Computed values

ωB97M-V/SMD//B3LYP-D4 run on aqueous cleavage of the In-O bond of In(OH)2(H2O)-OGa(OH)2(H2O) (a cluster model of an oxide of In, Ga, Zn or Sn, such as IGZO or ITO) by HF with H3O⁺, 3 additional explicit water molecules, 1 M preassociated etchant, incoming ligand binds to the metal first (remark: this method missed its lab check; includes the metal's uptake of water; the metal may hold too few waters; forms with a further bridge, which can be much lower, were left out) finished: electronic energy of the indium–oxygen bond cleavage transition state (TS2) referenced to the infinitely separated reactants = -172.3 kJ/mol